First-principles data

compound, case, functional, remark, G(TS2) − G(separated reactants) for H transfer at 25 °C [kJ/mol]
water-induced splitting of the Si–N linkage of SiF3-NHSiF3 (a molecular model of silicon nitride) in aqueous media, "associative mechanism, in pure water, 3 extra water molecules treated explicitly", LC-ωPBE-D3(BJ)/SMD//B3LYP-D4, "this method missed its lab check; in ωB97M-V/SMD it lies below a neighboring minimum, so is no barrier from that side", -23.1